1. orthorhombic platinum silicide(010) slab, 5.4-Å-thick slab: optB88-vdW (remark: doubtful: it includes the strain energy of another functional's geometry) surface energy σ 1.58 J m-2
2. rhombohedral C1 Hf1 N3 Ti3(11-20) slab [R3m, #160], 4.6-Å-thick slab: DFT (PBE) surface energy σ 2.95 J m-2